Simulation summary

[PBEsol] monoclinic TaNbO5 [C2/m], -3.6% [010] uniaxial strain, lateral dimensions fixed (remark: doubtful): mh* (harmonic average over directions) = 1.751 m_e
[PBE] monoclinic Zn4S3Te [Cm], P = 6 GPa (remark: doubtful): mh* (harmonic average over directions) = 0.344 m_e
[PBEsol] Mg2ZrSnO6 [Fm-3m] (remark: doubtful): mh* (harmonic average over directions) = 1.497 m_e
[LDA] wurtzite AlP [P63mc], -1.2% biaxial strain in the (11-20) plane: mh* (harmonic average over directions) = 0.456 m_e, energy difference ΔE with respect to the unstrained lattice = 3.242 meV atom⁻¹, avg. in-plane stress (+ = tension) = -2.104 GPa
[PBE] RbLaHfZrO6 [Cm], +4.5% shear strain between [010] and [001] (remark: doubtful): mh* (harmonic average over directions) = 2.198 m_e
[PBEsol] monoclinic InAlSb2 [Cm], -0.75% isotropic strain within the (010) plane: mh* (harmonic average over directions) = 0.119 m_e, energy difference ΔE with respect to the unstrained lattice = 1.058 meV atom⁻¹, avg. in-plane stress (+ = tension) = -0.708 GPa
[PBEsol+D3(BJ)] orthorhombic InAlPAs [Pmm2], +2% [100] uniaxial strain, lateral dimensions fixed: mh* (harmonic average over directions) = 0.169 m_e
[r2SCAN+rVV10] Hf3ZrS6Se2 [Pm], +4.5% biaxial strain in the (001) plane: mh* (harmonic average over directions) = 0.647 m_e
[WC] tetragonal SiO2 (silicon(IV) oxide) [I-4m2], -0.75% isotropic strain within the (100) plane: mh* (harmonic average over directions) = 1.931 m_e
[PBEsol] orthorhombic HfTiO4 (hafnium titanate) [Pmmn], P = 8 GPa (remark: doubtful): mh* (harmonic average over directions) = 1.048 m_e
[r2SCAN] BaSrTi2O6 [P4mm] (remark: doubtful): mh* (harmonic average over directions) = 1.229 m_e
[PBE+D3(BJ)] Ga4AlSbAs4 [I-4m2]: mh* (harmonic average over directions) = 0.085 m_e
[PBE] orthorhombic Nb3N5 [Cmcm], +3.6% [100] uniaxial strain, lateral dimensions fixed: mh* (harmonic average over directions) = 0.627 m_e, energy difference ΔE with respect to the unstrained lattice = 16.43 meV atom⁻¹, uniaxial stress σ (positive in tension) = 11.28 GPa
[PBE+D3(BJ)] Ge3SiO8 [R-3]: mh* (harmonic average over directions) = 0.929 m_e
[GLLB-SC] tetragonal MgGa2GeN4 [I-4]: mh* (harmonic average over directions) = 0.609 m_e
[LAK] ScIn3O6 [R3] (remark: doubtful): mh* (harmonic average over directions) = 2.048 m_e